Calculated properties

(0001)-oriented wurtzite Al$_{0.67}$Sc$_{0.33}$N between short-circuited nitrogen-terminated ZrN(111) electrodes, rock-salt ZrN strained to fit a film 8 cation layers thick, ordered alloy with the less common cation in zigzag chains, sharp interfaces, single domain, polarized toward the interface in question by r2SCAN+rVV10 (remark: not checked against measurements; an electrode reconstructed) -> Al(film)–Zr(electrode) contacts per unit interface area 21.7 per nm², minimum distance between Al in the film and Zr in the electrode 3.40 Å, average contact length d$_{avg}$ from aluminum in the film to zirconium in the electrode 3.44 Å, Sc(film)–Zr(electrode) contacts per unit interface area 10.9 per nm², minimum distance between Sc in the film and Zr in the electrode 3.56 Å, average contact length d$_{avg}$ from scandium in the film to zirconium in the electrode 3.59 Å